transition-state theory on rev-vdW-DF2//r2SCAN+rVV10 (no better than guessing on published processes) predicts that the initial uptake of RuO4 after the inhibitor acetylacetone (enol) (100 Pa; a layer with a one-molecule gap in each cell wherever it stays) on uncovered TiN(100) vs. amorphous Si3N4 functionalized with NH2 at 4.3/nm² and NH at 4.3/nm² (10 Pa precursor partial pressure) (remark: this method missed its lab check on sticking probabilities; first steps on ideal surfaces, not a film's selectivity; one patch of a glass that a learned potential made; the slab has a lower form; this approach missed its lab check on selectivity; uptake on TiN(100) is rough) has a log10 of the uptake rate ratio, TiN(100) versus Si3N4, 150 °C of 9.5 and a log10 of the uptake rate ratio, TiN(100) versus Si3N4, 250 °C of 9.0.